Calculated properties

compound & symmetry & system & method & remark & result \\
\hline
tungsten dichloride dioxide (WO$_{2}$Cl$_{2}$) & #9 & free-standing 2D crystal, 1 monolayer & r²SCAN+rVV10 & - & formation energy -1.78 eV per atom \\
Sr$_{2}$Au$_{3}$AgAl$_{4}$ & #21 & Ga at the Al position (site 3 of 3), 1/12 substitution & r2SCAN meta-GGA & - & substitution energy -0.05 eV \\
Al$_{5}$N$_{3}$O$_{3}$ & #25 & P at the O position (2-fold site), 1/12 substitution & HSE06 hybrid DFT & - & theoretical widest gap near the Fermi level 2.386 eV; theoretical gap between filled and empty levels 2.386 eV; net spin moment of the cell 1 μB; largest spin moment on one atom 0.355 μB \\
PdCl2 & - & neutral Pd-on-Cl antisite in a sheet, 36-atom cell & HSE06 hybrid DFT & doubtful & ionization potential 6.81 eV \\
La$_{3}$Zn$_{2}$ & #139 & - & vdW-DF3-opt2 & - & volume 27.6 Å³ per atom \\
YScN$_{2}$(001) surface & #141 & 9.3 Å slab & HISS & - & theoretical band gap 1.71 eV \\
Zr$_{4}$Ru(100) surface & #87 & 11.7 Å slab & rev-vdW-DF2 & doubtful: it includes the strain energy of another functional's geometry & surface energy 2.12 J/m² \\
InAl$_{3}$P$_{2}$As$_{2}$ & #8 & - & HSE06 hybrid DFT & - & theoretical widest gap near the Fermi level 2.143 eV; theoretical gap between filled and empty levels 2.143 eV \\
NbV$_{2}$Cr$_{21}$ & #12 & - & DFT (PBEsol) & - & bulk modulus 267 GPa \\
BaSr$_{2}$In & #99 & - & HISS+SOC & - & theoretical band gap 0.00 eV \\
Hf$_{2}$SnS$_{5}$Se & - & neutral Hf monovacancy (next to 6 S) in a sheet, 27-site supercell & HSE06 hybrid DFT & doubtful & ionization potential 6.76 eV \\
YGaI & #164 & - & r²SCAN+D3(BJ) & - & density of states within about 0.2 eV of the Fermi level 0.197 states/eV per atom \\
Sr2AlNbO6 & I4/m & neutral Sr vacancy, 40-atom cell & HSE06 hybrid DFT & doubtful: a missing or small moment may come from starting with too little spin, or none & theoretical widest gap near the Fermi level 4.554 eV; theoretical gap between filled and empty levels 0.000 eV \\
Ti$_{3}$VO$_{6}$ & #146 & - & DFT (PBEsol) & - & density of states within about 0.4 eV of the Fermi level 0.488 states/eV per atom; spin polarisation near the Fermi level -11.19 %; largest spin moment on one atom 1.350 μB; energy of mixing from V2O3 and Ti2O3 in the R-3c structure -12.74 meV/atom \\
Hf$_{5}$TiN$_{6}$ & #10 & neutral Hf monovacancy (site 2 of 3), relative to the pure elements, supercell of 24 atoms & DFT (PBEsol) & - & formation energy 2.42 eV \\
Sr2CaAu2 & P4/mbm & neutral Sr vacancy, 40-atom cell & r²SCAN+SOC & - & density of states within about 0.4 eV of the Fermi level 0.575 states/eV per atom \\